DFT results

DFT-PBE gives Cs₂CuAlBr₆ [C2, No. 5] a volume of 47.9 Å³/atom. r2SCAN+rVV10 gives Na₂Bi₂Al₃F₁₇ [C2/m, No. 12] a net moment of 0.00 μB/atom. r2SCAN+rVV10 predicts that LiTmTe2 [I-42d] (remark: 4f levels left out) has a theoretical least direct gap of 2.78 eV. r2SCAN+rVV10 gives Cs₂Hg₃Te₄ [Ibam, No. 72] an energy given off on taking up O2 of 3.61 eV per molecule and a mass that the first step takes up as O2 of 1.7 %. r2SCAN+U predicts that LiCr₂O₄ [Imma, No. 74] has a density of 4.31 g/cm³ and an energy above competing phases of 105 meV/atom. r2SCAN+U gives FeAlO(PO₄) [P2₁/c, No. 14] a volume of 12.8 Å³/atom. DFT-PBE predicts that LaPtI [Pnma, No. 62] has a density of 8.62 g/cm³, an energy above competing phases of 208 meV/atom and a cohesive energy of 4.79 eV/atom. DFT-r2SCAN predicts that Sr₂Sb₂O₂S₃ [C2, No. 5] has an energy of formation of -1.71 eV/atom.